Calculated properties

SrSnSe3 (P63mc) / MACE-MPA-0 (machine-learned potential) / lowest zone-centre optic mode frequency (negative when imaginary) -68.72 1/cm
YSi2NbO8 (I-4m2) / GGA-PBE / lowest zone-centre optic mode frequency (negative when imaginary) 120.9 1/cm / direction-averaged optical dielectric constant 4.504 / static refractive index n(0) averaged over directions 2.122 / birefringence (ne − no) 0.096
spinel CdCr2S4 (Fd-3m), +2.25% biaxial strain parallel to (001) / PET-OMat-S (machine-learned potential) / lowest zone-centre optic mode frequency (negative when imaginary) 79.56 1/cm
GeSi11 (Pmm2) / Tersoff (force field) / lowest zone-centre optic mode frequency (negative when imaginary) 97.14 1/cm
TiSiO4 (Cmmm), -1.5% biaxial strain in the (010) plane / rigid-ion Morse (force field) / lowest zone-centre optic mode frequency (negative when imaginary) 120.3 1/cm
InSe, freestanding sheet, strained +3% along both in-plane axes / GGA-PBE / lowest zone-centre optic mode frequency (negative when imaginary) 38.89 1/cm
chalcopyrite AgGaTe2 / r²SCAN / lowest zone-centre optic mode frequency (negative when imaginary) 30.32 1/cm
HfPtS2Se2 (Pm), -2% strain applied along the [010] axis / PBE+D3(BJ) / lowest zone-centre optic mode frequency (negative when imaginary) 77.30 1/cm
CaMgAsI (Pmm2), +1% biaxial strain parallel to (001) / PBE+D3(BJ) / lowest zone-centre optic mode frequency (negative when imaginary) 35.22 1/cm
ZnHgSeTe (Pmm2), +1% biaxial strain parallel to (100) / SevenNet-0 (machine-learned potential) / lowest zone-centre optic mode frequency (negative when imaginary) 33.85 1/cm
KCdSb (P4/nmm), ε_biax = +3% in the (001) plane, all other strains zero / PET-OMat-S (machine-learned potential) / lowest zone-centre optic mode frequency (negative when imaginary) 44.38 1/cm
L12 LaSn3 (Pm-3m) / LDA / lowest zone-centre optic mode frequency (negative when imaginary) 51.20 1/cm
TeSiO4 (Cmmm) / GGA-PBEsol / lowest zone-centre optic mode frequency (negative when imaginary) 91.89 1/cm
ordered In2S1.5Se1.5 (R32) / GGA-PBE / lowest zone-centre optic mode frequency (negative when imaginary) 47.21 1/cm
ZnAl2O4 (Fd-3m), using the ZnGa2O4 cell parameters / GGA-PBEsol / lowest zone-centre optic mode frequency (negative when imaginary) 171.9 1/cm / direction-averaged optical dielectric constant 3.612 / static refractive index n(0) averaged over directions 1.900 / birefringence (ne − no) 0.000 [lab value: unstrained ZnAl2O4 (gahnite, Fd-3m): refractive index 1.82 (single crystal, at 589 nm)]
InBN2 (P3m1) / PET-MAD-S 1.6 (machine-learned potential) / lowest zone-centre optic mode frequency (negative when imaginary) 183.9 1/cm
rhombohedral AlF3 / GGA-PBE / lowest zone-centre optic mode frequency (negative when imaginary) 69.41 1/cm / direction-averaged optical dielectric constant 1.938 / static refractive index n(0) averaged over directions 1.392 / birefringence (ne − no) 0.001 [lab value: refractive index 1.376]
CdI2-type MgBr2, ε_biax = +1% in the (0001) plane, all other strains zero / PBE+D3(BJ) / lowest zone-centre optic mode frequency (negative when imaginary) 93.23 1/cm / direction-averaged optical dielectric constant 3.392
Ni4Cu3In7 (P3m1) / PET-OMat-S (machine-learned potential) / lowest zone-centre optic mode frequency (negative when imaginary) 11.26 1/cm
nitratine (NaNO3) (R-3c), +1.5% biaxial strain in the (0001) plane / GGA-PBEsol / lowest zone-centre optic mode frequency (negative when imaginary) 70.55 1/cm / direction-averaged optical dielectric constant 2.273 / static refractive index n(0) averaged over directions 1.508 / birefringence (ne − no) -0.231 [lab value: unstrained NaNO3 (nitratine, R-3c): refractive index 1.5 (at 589 nm, mean refractive index); unstrained NaNO3 (soda-niter, R-3c): size of the birefringence 0.251 (single crystal, at 589 nm)]
InScSTe2, sheet, +1% biaxial strain in its plane / GGA-PBEsol / lowest zone-centre optic mode frequency (negative when imaginary) 15.48 1/cm
ordered Sn0.375Ge0.625 (P3m1), pressure: 1 GPa / GGA-PBE / lowest zone-centre optic mode frequency (negative when imaginary) 29.29 1/cm
PbSrTi2O6 (Pmm2) / SevenNet-0 (machine-learned potential) / lowest zone-centre optic mode frequency (negative when imaginary) 70.50 1/cm
ordered Sn0.125Si0.375Ge0.5 (I-42m) / GFN1-xTB (tight binding) / lowest zone-centre optic mode frequency (negative when imaginary) 59.17 1/cm